Simulation summary

With r2SCAN meta-GGA, we obtain for monoclinic CuTi₂S₄ (space group Pm) (remark: the magnetic order is undecided) a magnetic moment of 0.1 μ_B/atom.